First-principles data

crystal; symmetry; case; functional; modulus of rigidity [GPa]; modulus of elasticity in tension [GPa]
Zr2MoO7; P21/c; -; r2SCAN; 28; 72
Mg2Zn16P6Se9; No. 21; -; r²SCAN+rVV10; 35; 90
Li2BiSbO6; No. 34; -; r2SCAN; 55; 140
KSc(CO3)2; R-3; -; r2SCAN; 26; 67
CoAlGeO5; No. 9; non-spin-polarized; r2SCAN; 138; 348
InZr2N2; No. 129; -; r2SCAN; 52; 137
Sr2Th3Ge3C; No. 193; -; r2SCAN; 38; 96
Pt6Ga5Al; No. 189; -; r2SCAN; 40; 111